Calculated properties

CsAuSe2 in P4/mbm by the study of doping limits (r2SCAN, against HSE06's band edges) => p-type doping limit relative to the valence band maximum 0.00 eV, depth of the n-type pinning level below the bottom of the conduction band -0.10 eV